CoCu2(001) surface (space group #10), d_slab = 6.2 Å | r2SCAN | work function φ 5.2 eV
α-LiN3(010) surface, d_slab = 8.2 Å | HISS | ionization energy 7.0 eV
Rb2NiBr5 (space group I4mm), (100) surface, 7.4 Å film | HSE06 | surface energy per unit area 0.1 J m-2
AcO6ScTe (space group #149) | PBEsol | volume 15 A^3/atom
Ga5La4Y(101) surface (space group #123), d_slab = 3.6 Å | LDA | work function φ 3.3 eV
MgPbSe3Sn(11-20) surface (space group #156), d_slab = 8.3 Å | HSE06 | electron affinity 3.2 eV
HfS6Zr2(11-20) surface (space group #164), d_slab = 7.0 Å | PBEsol (remark: doubtful: the cells may differ in a second way, such as a distortion that only some of them made, so their differences needn't come from the stated change) | calculated bandgap energy 0.7 eV
Pb4Se3Sn4Te5 (space group #8), Tl incorporated on the Pb sublattice (site 2 of 3), 25% Tl-doped | HSE06 | calculated largest gap near E_F 0.214 eV | calculated energy separation between the highest filled and lowest empty states 0.000 eV
RuSe4W2(001) surface (space group #2), d_slab = 13.4 Å | r2SCAN | electron affinity 4.7 eV
Ge2MoSi6W3 (space group #12) | PBEsol | DOS near E_F (about ±0.4 eV) 0.157 states/eV per atom | arithmetic mean of the Voigt and Reuss shear moduli 185.6 GPa | polycrystalline Young's modulus (Hill) 433.9 GPa | polycrystalline Poisson's ratio ν (Hill average) 0.169
Ag4Au(110) surface (space group #139), d_slab = 4.1 Å | r²SCAN+SOC | work function φ 4.6 eV
Ag7AlPd (space group #44) | r2SCAN | E_form -0.1 eV per atom
Hf3CuC (space group Cmcm), (110) surface, 6.3 Å film | r2SCAN | surface energy per unit area 2.4 J m-2
SbScSnTe4 (space group #8) | evGW0@r²SCAN | calculated bandgap energy 0.6 eV
GeNiO3 (space group #148) | r2SCAN | largest local spin magnetic moment μ_spin 1.683 Bohr magnetons
Co4IrNiRh2 (space group #139) | r2SCAN | net magnetization 1.4 Bohr magnetons per atom
BiNiTe (space group #31) | HSEsol | DOS near E_F (about ±0.2 eV) 0.487 states/eV per atom
ScCuOS (space group P4/nmm) | HSE06 | calculated bandgap energy 2.6 eV
B3 AlAs, neutral Al vacancy, calculated in a cell of 54 atoms | HSEsol | calculated largest gap near E_F 0.904 eV | largest local spin magnetic moment μ_spin 0.304 Bohr magnetons [experimental value: undoped AlAs (F-43m): band gap 2.23 eV]
In6Ga2TeSe7, neutral Te-on-Ga antisite (next to 1 In, 1 Se and 2 Te) in a sheet, 32-atom cell | r2SCAN | total spin moment m_s of the cell 1 Bohr magnetons | largest local spin magnetic moment μ_spin 0.347 Bohr magnetons
CaNi4Si2 (space group P42/mnm), (001) surface, 5.4 Å film | r2SCAN | work function φ 3.9 eV
CdZn7O8 (space group P3m1), neutral O interstitial, 48-atom cell, from the pure elements | rev-vdW-DF2 (remark: doubtful: it includes the strain energy of another functional's geometry) | ΔE_f 1.5 eV
CrSb3S8 (space group R-3m) | rVV10 | bulk elastic modulus 37 GPa
Sc2SeTe (space group #160), I incorporated on the Te sublattice, 25% I-doped | OFR2 | DOS near E_F (about ±0.4 eV) 0.623 states/eV per atom